Computed values

When Be2SnGeAs4 [I-4] is calculated with r2SCAN, the frequency of the highest polar LO mode is 546 cm^-1.

When YInSeS [P-6m2] is calculated with r2SCAN and r2SCAN+rVV10, the frequency of the highest polar LO mode is 289 cm^-1.

We ran r2SCAN and r2SCAN+rVV10 on C4H7ClN2Na2O4S [Imma] and found that its frequency of the highest polar LO mode is 3588 cm^-1.

We ran r2SCAN and r2SCAN+rVV10 on BiGaTe [Pm] and found that its frequency of the highest polar LO mode is 234 cm^-1.

We ran r2SCAN+U and HSE06 on Co5FeS8 [F-43m] and found that its frequency of the highest polar LO mode is 405 cm^-1.

When Na2UTe2O10 [C2/m] is calculated with r2SCAN, the frequency of the highest polar LO mode is 896 cm^-1.

When LiErS2 [R-3m] is calculated with r2SCAN, the frequency of the highest polar LO mode is 365 cm^-1.

We ran r2SCAN+U and HSE06 on TaVO4 [C2/m] and found that its frequency of the highest polar LO mode is 993 cm^-1.

We ran r2SCAN+U and HSE06 on Na2UF6 [P-3] and found that its frequency of the highest polar LO mode is 513 cm^-1.

When InAlIrO6 [P-31c] is calculated with r2SCAN and HSE06, the frequency of the highest polar LO mode is 746 cm^-1.

We ran r2SCAN and HSE06 on CuPdO2 [Pmna] and found that its frequency of the highest polar LO mode is 659 cm^-1.

When ZnBeTe2 [Pmn2_1] is calculated with r2SCAN and r2SCAN+rVV10, the frequency of the highest polar LO mode is 465 cm^-1.

When YZnInTe3 [Pnma] is calculated with r2SCAN and r2SCAN+rVV10, the frequency of the highest polar LO mode is 207 cm^-1.

We ran r2SCAN and r2SCAN+rVV10 on strontium hypophosphite [C2/c] and found that its frequency of the highest polar LO mode is 2447 cm^-1.

We ran r2SCAN and r2SCAN+rVV10 on Ba4ZrSe6 [R-3c] and found that its frequency of the highest polar LO mode is 224 cm^-1.

We ran r2SCAN on orthorhombic lanthanum rhodate and found that its frequency of the highest polar LO mode is 609 cm^-1.

We ran r2SCAN on Na3Li3In2F12 garnet and found that its frequency of the highest polar LO mode is 597 cm^-1.

When BaZnPF [P4/nmm] is calculated with r2SCAN, the frequency of the highest polar LO mode is 366 cm^-1.

We ran r2SCAN on sodium selenite [P2_1/c] and found that its frequency of the highest polar LO mode is 811 cm^-1.

We ran r2SCAN on AgZnGaF6 [P-31c] and found that its frequency of the highest polar LO mode is 534 cm^-1.

We ran r2SCAN and r2SCAN+rVV10 on B1 strontium selenide and found that its frequency of the highest polar LO mode is 206 cm^-1. Experiment gives SrSe (Fm-3m) a zone-centre LO phonon of 201 cm⁻¹.

We ran r2SCAN on GaAlTeO6 [P4_2nm] and found that its frequency of the highest polar LO mode is 824 cm^-1.

When LaNiIrO6 [P312] is calculated with r2SCAN+U and HSE06, the frequency of the highest polar LO mode is 699 cm^-1.

When Cs3PuO4(OH)2·3H2O [C2/c] is calculated with r2SCAN and HSE06, the frequency of the highest polar LO mode is 3716 cm^-1.